Computed values

When Ag2SO4(011) [Fddd] contacted by PdAs2(110) [Pa-3] is calculated with r²SCAN+rVV10 with HSE06 band edges (remark: this method failed a lab check: a barrier's change between two metals on one substrate), the Φ_Bn is 1.48 eV and the Φ_Bp is 1.68 eV.
We ran r²SCAN+rVV10 with HSE06 band edges on single-layer phosphorene/Cu3Au(111) (remark: this method failed a lab check: a barrier's change between two contacts, against spectra) and found that its Φ_Bn is 0.435 eV and its Φ_Bp is 1.082 eV.
When Cr(110) on Li2O(110) (antifluorite structure) is calculated with r²SCAN+rVV10 with HSE06 band edges, the Φ_Bn is 2.94 eV.
We ran r²SCAN+rVV10 with HSE06 band edges on Au(111)/NaTaO3(001) and found that its Φ_Bn is 0.89 eV.